Simulation summary

1. Pb4Cd2Se5Te (space group P-3m1), +1.5% biaxial strain in the (0001) plane, other dimensions held: DFT-PBEsol energy relative to the unstrained cell 4.646 meV/atom, mean in-plane stress, positive in tension 1.775 GPa
2. trigonal Mo-Pt-Au compound MoPt₂Au₂ (space group #164), +1% uniaxial strain along [1-100]: EAM (force field) energy relative to the unstrained cell 0.457 meV/atom, uniaxial stress, positive in tension 0.946 GPa
3. rhombohedral Ga₂In₃P₄Sb (space group #160), -0.8% biaxial strain in the (0001) plane: N12 energy relative to the unstrained cell 1.469 meV/atom, mean in-plane stress, positive in tension -1.127 GPa
4. orthorhombic Al₃As₂GaP₂ (space group #38), -0.8% uniaxial strain along [100]: DFT-PBEsol energy relative to the unstrained cell 0.511 meV/atom, uniaxial stress, positive in tension -0.953 GPa
5. rhombohedral Br₂Sr₂Te (space group #166), +2.25% uniaxial strain along [0001], other dimensions held: MACE-MPA-0+D3(BJ) (machine-learned potential) energy relative to the unstrained cell 0.496 meV/atom, uniaxial stress, positive in tension 0.170 GPa
6. InAl3Sb2P2 (space group P3m1), +0.5% uniaxial strain along [1-100]: revTPSS energy relative to the unstrained cell 0.143 meV/atom, uniaxial stress, positive in tension 0.428 GPa
7. 3R-copper indium oxide, +1.2% shear strain between [0001] and [1-100]: WC energy relative to the unstrained cell 0.087 meV/atom, shear stress 0.168 GPa
8. hexagonal gallium(II) telluride (space group #194), +2.4% uniaxial strain along [1-100], other dimensions held: r²SCAN+D3(BJ) energy relative to the unstrained cell 4.222 meV/atom, uniaxial stress, positive in tension 1.812 GPa
9. cubic Cr-Co compound Cr₂Co (space group #227), -0.5% biaxial strain in the (111) plane: PET-MAD-S 1.6 (machine-learned potential) energy relative to the unstrained cell 0.760 meV/atom, mean in-plane stress, positive in tension -2.124 GPa
10. NiPdAg2O4 (space group P2/m), +2% biaxial strain in the (001) plane: BEEF-vdW energy relative to the unstrained cell 4.940 meV/atom, mean in-plane stress, positive in tension 3.007 GPa
11. 2H β-CCuNS, -0.5% biaxial strain in the (10-10) plane: optPBE-vdW energy relative to the unstrained cell 0.378 meV/atom, mean in-plane stress, positive in tension -0.581 GPa
12. rhombohedral strontium calcium tin sulfide (Sr₃Ca₃SnS₈) (space group #166), -1.5% uniaxial strain along [11-20]: PET-OMAD-S (machine-learned potential) energy relative to the unstrained cell 1.212 meV/atom, uniaxial stress, positive in tension -1.029 GPa
13. CuPt-ordered InAlP2 (space group R3m), -1% biaxial strain in the (0001) plane: DFT-PBEsol energy relative to the unstrained cell 2.327 meV/atom, mean in-plane stress, positive in tension -1.637 GPa
14. rhombohedral sodium scandium bismuth oxide (NaScBi₂O₆) (space group #146), +1.5% biaxial strain in the (0001) plane: DFT-r2SCAN energy relative to the unstrained cell 4.349 meV/atom, mean in-plane stress, positive in tension 3.279 GPa
15. Ag2CdGeSeTe3 (space group Cm), -1% uniaxial strain along [100]: Hartree-Fock energy relative to the unstrained cell 0.483 meV/atom, uniaxial stress, positive in tension -0.464 GPa
16. Sn3Ge5 (space group Cm), +3% biaxial strain in the (001) plane, other dimensions held: MACE-MPA-0 (machine-learned potential) energy relative to the unstrained cell 16.57 meV/atom, mean in-plane stress, positive in tension 2.922 GPa
17. tetragonal Al₂Se₂Te (space group #109), -3% uniaxial strain along [100]: DFT-r2SCAN energy relative to the unstrained cell 4.995 meV/atom, uniaxial stress, positive in tension -1.859 GPa
18. monoclinic Ga₃In₃P₄Sb₂ (space group #8), -1.6% biaxial strain in the (001) plane: CHGNet 0.3.0+D3(BJ) (machine-learned potential) energy relative to the unstrained cell 1.548 meV/atom, mean in-plane stress, positive in tension -0.623 GPa
19. trigonal CSiSn₆ (space group #156), +1.5% biaxial strain in the (0001) plane: PET-OMat-S (machine-learned potential) energy relative to the unstrained cell 3.116 meV/atom, mean in-plane stress, positive in tension 1.135 GPa
20. trigonal sodium calcium lanthanum fluoride (NaCaLaF₆) (space group #143), -3% biaxial strain in the (0001) plane: vdW-DF3-opt1 energy relative to the unstrained cell 9.973 meV/atom, mean in-plane stress, positive in tension -4.106 GPa
21. Na2LiRhH6 (space group P-3m1), -0.8% biaxial strain in the (0001) plane: AM05 energy relative to the unstrained cell 0.420 meV/atom, mean in-plane stress, positive in tension -0.488 GPa
22. tetragonal MgNOSc (space group #123), -2.4% uniaxial strain along [001]: DFT-PBEsol energy relative to the unstrained cell 6.544 meV/atom, uniaxial stress, positive in tension -8.470 GPa
23. trigonal CdCl₆KSb (space group #149), -2% biaxial strain in the (0001) plane: optPBE-vdW energy relative to the unstrained cell 3.062 meV/atom, mean in-plane stress, positive in tension -0.709 GPa
24. 10H-zinc(II) sulfide, -2.4% biaxial strain in the (0001) plane: DFT (LDA) energy relative to the unstrained cell 11.94 meV/atom, mean in-plane stress, positive in tension -4.389 GPa